Crystal & Space group & System & Theory & Density of states within about 0.2 eV of the Fermi level [states/eV per atom] \\
\hline
Co$_2$Ge$_2$Ni & P4/mbm & at 20 GPa & vdW-DF-C09 & 0.634 \\
As$_4$B$_3$Ga$_2$N & R3m & - & BLYP & 0.067 \\
LaNiSb$_2$ & P4/nmm & - & DFT (LDA) & 0.635 \\
LiO$_6$TiZr$_2$ & I4/m & - & DFT-PBEsol & 0.293 \\